DFT results

formula; system; theory; remark; result
the gas-phase ion-pair formation e⁻ + AlH(NH2)2 → Al(NH2)2⁺ + H⁻ + e⁻; -; PBE0-D3(BJ)//ωB97X-D3(BJ); not checked against measurements; 0 K thermochemical limit for the reaction 9.64 eV
the gas-phase dissociative electron attachment e⁻ + SiH3(CH2SiMe3) → SiH3 + CH2SiMe3⁻; -; CCSD(T)//ωB97X-D3(BJ); not checked against measurements; 0 K thermochemical limit for the reaction 2.83 eV
fragmentation of gas-phase CoF(OH)⁺ to OH⁺ and neutral CoF; -; ωB97M-V//ωB97X-D3(BJ); "not checked against measurements; a ground state's spin is unsure; spin-contaminated"; dissociation energy at 0 K 6.95 eV
gas-phase dissociative ionization e⁻ + 4-MeOC6H4NH2 → C7H7O (SMILES COc1cc[c]cc1) + NH2⁺ + 2 e⁻; parent molecule: 4-methoxyaniline; PBE0-D3(BJ)//ωB97X-D3(BJ); -; 0 K thermochemical limit for the reaction 15.48 eV
amorphous indium-zinc oxide (2:1 In:Zn); "O atom (bonded to 3 In and 1 Zn; to 2 In and 1 Zn without the defect; 2.47 Å from the defect) at interstitial H (charge -1; as a hydroxyl; nearest metals Zn at 2.6 Å, In at 2.7 Å, In at 2.8 Å, Zn at 2.9 Å and In at 3.1 Å)"; r2SCAN; "such values missed their lab check; a learned potential made the glass; it may ionize in a larger cell; metals trap two of the electrons, and in HSE06 such forms are almost never as stable as charge +1"; "C_Q (e²qQ/h) of ¹⁷O 3.88 MHz; electric-field-gradient (EFG) asymmetry η 0.87"
wurtzite GaN doped with 50% Sc on the cation sites; (0001)-oriented film at +3% biaxial strain, single Ga24Sc24N48 special quasirandom structure; LDA; not checked against measurements; "a-axis lattice parameter 3.459 Å; c lattice parameter 4.708 Å"
amorphous SiO2 with 4.1 OH per nm²; "reaction O-H* + Ru(PhEt)(Et-chd) → O-Ru(PhEt)(Et-chd·H)* (Ru(PhEt)(Et-chd) = (1-ethyl-1,4-cyclohexadiene)(ethylbenzene)ruthenium) at a full inhibitor layer of (dimethylamino)trimethylsilane (bound by SiMe3(NMe2) + H* → SiC3H9* + C2H7N; 2.8 per nm²), 1.45 nm² cell, gas at 10 Pa"; transition-state theory on r2SCAN+rVV10; "not checked against measurements; a higher saddle may lie on the way; a spectator ligand has slipped on or left its metal; an unconfirmed saddle; crowded by its periodic images; one patch of a glass that a learned potential made; the slab has a lower form; with estimated vibrations"; "Arrhenius parameter E_a for the rate constant from the adsorbed state at 250 °C 3.64 eV; log10(A / s⁻¹) for the reaction from the adsorbed state at 250 °C 13.0; log10 k_fwd (k_fwd in s⁻¹, adsorbed reactant) at 250 °C -22.1; log₁₀ of the forward reaction rate per surface site (s⁻¹) at 250 °C, back reaction ignored -32.1"
bare Ru(0001) surface; "surface Ru atom (bonded to 9 Ru, and to Ta of the adsorbate; level with the adsorbate-free surface's top heavy atom) beside intact adsorbed Ta(NMe2)5, coverage 0.99 × 10¹⁴ cm⁻²"; PBEsol ΔSCF on r2SCAN+rVV10 geometries; "its lab check passed, but had no case like this; at best metastable, as a reacted form is lower"; "Ru 3d5/2 core-electron binding energy (CEBE) from E_F on a scale anchored to one measured line 279.50 eV; Ru 3d5/2 chemical shift referenced to the substrate's own Ru 3d5/2 line -0.49 eV"